{"compound": "amorphous InGaZnO4 of low density (5.24 g/cm³)", "system": "Ga atom (bonded to 4 O at 1.83 to 1.89 Å), defect-free, quenched sample 8", "method": "DFT (r2SCAN)", "remark": "such values missed their lab check; a learned potential made the glass", "nuclear quadrupole coupling constant C_Q of ⁷¹Ga [MHz]": 15.6, "ηQ": 0.69}